Crystal & Symmetry & System & Method & Remark & Result \\
\hline
Pt3Cu2 & P-3m1 & - & SevenNet-0 (machine-learned potential) & - & VRH shear modulus G 48.30 GPa; VRH Young's modulus 134.2 GPa; C$_{11}$ 322.7 GPa; C$_{12}$ 200.8 GPa; C$_{13}$ 131.3 GPa; C$_{33}$ 266.3 GPa \\
Ti2Cr2C3 & C2/m & (001) surface, 9.6 Å film & DFT (PBEsol) & - & calculated E$_{gap}$ 0.00 eV \\
Cs$_2$BiF$_6$ (cesium bismuth fluoride) & P$\bar{3}$m1 & (10$\bar{1}$0)-oriented surface, 22.4 Å thick & HISS & doubtful: the average over energy may be far from the value at the Fermi level itself, and can even change the other way & mean density of states in a window of roughly ±0.2 eV centred on E$_F$ 0.557 states/eV per atom \\
Ca$_5$PdAg$_4$ intermetallic & P4/mmm & (110)-oriented surface, 5.1 Å thick & DFT (PBEsol) & - & mean density of states in a window of roughly ±0.2 eV centred on E$_F$ 0.579 states/eV per atom \\
O'3-NaNiO$_2$ (100) & C2/m & 5.0 Å thick & DFT (PBEsol) & - & calculated E$_{gap}$ 0.23 eV \\
HfTiPtS$_6$ (hafnium titanium platinum sulfide) & P3m1 & neutral Pt interstitial ($\mathrm{Pt_{i}}$), 36-atom supercell, elemental reference states & r²SCAN-L & doubtful: it includes the strain energy of another functional's geometry & formation energy E$_f$ 0.80 eV \\
AuZn$_2$Ga intermetallic & P4/mmm & (110)-oriented surface, 7.4 Å thick & DFT (PBEsol) & - & E$_{surf}$ 0.56 J/m2 \\
cubic perovskite BaNbO$_3$ & - & Ta replacing Nb ($\mathrm{Ta_{Nb}}$), 1 out of 8 & DFT (PBEsol) & doubtful: the k-mesh, or the interpolation on it, may be too coarse & mean density of states in a window of roughly ±0.4 eV centred on E$_F$ 0.275 states/eV per atom \\
ordered LiIn$_{0.5}$Al$_{0.5}$Se$_2$ & I$\bar{4}$2m & Pb replacing In ($\mathrm{Pb_{In}}$), 1 out of 4 & DFT (r2SCAN) & - & cell parameter a 5.738 Å; c-axis length 12.06 Å; ⟨d⟩ from the doped site to its 4 NNs 2.790 Å; per-atom volume change ΔV/V$_0$ 1.546 % \\
CaNiGe (calcium nickel germanide) & P4/nmm & (100)-oriented surface, 12.4 Å thick & DFT (PBEsol) & - & E$_{surf}$ 1.02 J/m2 \\
B5 Ga2 P6 Sb1 & R3m & neutral Sb-on-Ga antisite ($\mathrm{Sb_{Ga}}$) (3-fold site), 42-atom supercell, elemental reference states & PBEsol+D3(BJ) & doubtful: it includes the strain energy of another functional's geometry & formation energy E$_f$ 2.59 eV \\
TaNiSi & P-62m & (10-10) surface, 21.2 Å film & DFT (r2SCAN) & - & mean density of states in a window of roughly ±0.2 eV centred on E$_F$ 0.685 states/eV per atom \\